Computed values

SiO2(101) (α-cristobalite, 4.9 single silanols/nm²), reaction O-SnBr3* + NH3 → O-SnBr2(NH2)* + HBr (co-reactant's ligand exchange; following O-H* + SnBr4 → O-SnBr3* + HBr; the grafted Sn is bonded to one O of the surface), in-plane supercell area of 1.63 nm² by r²SCAN+rVV10 (remark: so low a frequency is only rough) => lower limit on ν_i of the TS imaginary mode 124 cm^-1